Computed values

According to LDA+SOC, Sc2Zr2CoNiZn2 (space group No. 107) (remark: doubtful: it includes the strain energy of another functional's geometry) has an energy of mixing ΔE_mix (reference states: ScZrCoZn and ScZrNiZn, both in space group P4mm) of -15.04 meV/atom.